| compound | space group | theory | result |
|---|---|---|---|
| ordered GaSb0.5P0.5 | No. 122 | GW (G0W0 from PBEsol) | calculated energy band gap 1.5 eV |
| Hf3VN4 | Pmmm | BLYP | calculated energy band gap 0.0 eV |
| Ga2In2NSb3 | No. 156 | DFT-r2SCAN | average DOS within approximately ±0.2 eV of the Fermi level 0.142 states/eV per atom |
| Ca2Mg2AgAu3Zn2 | C2 | MACE-MPA-0 (machine-learned potential) | volume per atom 22 Å^3/atom |